DFT results

[DFT-LDA] monoclinic Sn2NiP3 (space group Cm): volume = 20.9 Å3/atom
[DFT (PBEsol)] monoclinic Zn4Cd2S2TeSe3 (space group Cm): volume = 24.1 Å3/atom
[DFT (PBEsol)] MgMnRu2 (space group R-3m): volume = 13.3 Å3/atom
[HSE03] CoSnAl2 (space group Cmcm): volume = 15.8 Å3/atom
[DFT (r2SCAN)] Sn6SSe4Te (space group Cm), at 4.5 GPa: volume = 25.6 Å3/atom
[hybrid DFT (HSE06)] rhombohedral Ga4BP5 (space group R3m), at 6 GPa: volume = 17.6 Å3/atom
[PET-OMat-S (machine-learned potential)] monoclinic ZnCu2GeS3Te (space group Cm), P1 order with 50% unlike pairs: volume = 21.0 Å3/atom
[DFT (PBEsol)] tetragonal Pd2PtCd (space group P4/mmm): volume = 15.5 Å3/atom